Calculated properties

Calculations on C$_\text{i}$ in baddeleyite-type HfO$_{2}$ (charge +3, spin 1/2, about C1 symmetry, nucleus: O with 4 Hf at 2.10 to 2.29 Å, 2.44 Å from the atom with the most spin) with PBEsol on HSE06 geometries (remark: this charge is never the stable one) yield a ¹⁷O isotropic hyperfine coupling constant of -19.7 MHz, an axial component of the ¹⁷O hyperfine tensor, (A∥ − A$_{iso}$)/2 of -7.07 MHz, a ¹⁷O quadrupolar coupling constant C$_{Q}$ of -1.17 MHz and a Voronoi atomic spin population ρ of 0.050 electrons. With HSE06, we obtain for F on O's site next to a vacancy of Al in α-Al2O3 [R-3c] (charge -1, spin 1/2, about C1 symmetry, nucleus: O with 3 Al at 1.87 to 1.94 Å, with the most spin) a ¹⁷O isotropic hyperfine coupling constant of -53.1 MHz, an axial component of the ¹⁷O hyperfine tensor, (A∥ − A$_{iso}$)/2 of -123 MHz, a ¹⁷O quadrupolar coupling constant C$_{Q}$ of -13.2 MHz, a η of 0.22, a Voronoi atomic spin population ρ of 0.795 electrons and a site-projected net spin of s character (PAW sphere) of 0.012 electrons. Calculations on the Al$_\text{Si}$-Al$_\text{Si}$ complex in low quartz (SiO$_{2}$) (charge -1, spin 1/2, about C1 symmetry, nucleus: O with 1 Si at 1.58 Å and 1 Al at 1.70 Å, 2.73 Å from the atom with the most spin) with PBEsol on HSE06 geometries yield a ¹⁷O isotropic hyperfine coupling constant of -1.38 MHz, an axial component of the ¹⁷O hyperfine tensor, (A∥ − A$_{iso}$)/2 of -15.3 MHz, a ¹⁷O quadrupolar coupling constant C$_{Q}$ of -3.00 MHz and a Voronoi atomic spin population ρ of 0.096 electrons. With PBEsol on HSE06 geometries, we obtain for a Tc atom occupying a Ga lattice site in InGaZnO₄ [P2/m] (Ga and Zn ordered in rows, charge +2, spin 1, about Cs symmetry, nucleus: O with 1 Tc at 1.78 Å and 2 Zn at 2.09 Å, 1.78 Å from the atom with the most spin) a ¹⁷O isotropic hyperfine coupling constant of -1.77 MHz, an axial component of the ¹⁷O hyperfine tensor, (A∥ − A$_{iso}$)/2 of -11.2 MHz, a ¹⁷O quadrupolar coupling constant C$_{Q}$ of 5.23 MHz and a Voronoi atomic spin population ρ of 0.127 electrons. With HSE06, we obtain for Cl$_\text{O}$ in monoclinic ZrO$_{2}$ [P2$_{1}$/c] (charge +2, spin 1/2, on the O site with 3 Zr at a mean 2.09 Å, about C1 symmetry, nucleus: O with 3 Zr at 2.05 to 2.18 Å, 2.62 Å from the atom with the most spin) (remark: this charge is never the stable one) a ¹⁷O isotropic hyperfine coupling constant of -11.5 MHz, an axial component of the ¹⁷O hyperfine tensor, (A∥ − A$_{iso}$)/2 of -10.3 MHz, a ¹⁷O quadrupolar coupling constant C$_{Q}$ of -0.99 MHz, a η of 0.54, a Voronoi atomic spin population ρ of 0.059 electrons and a site-projected net spin of s character (PAW sphere) of 0.002 electrons.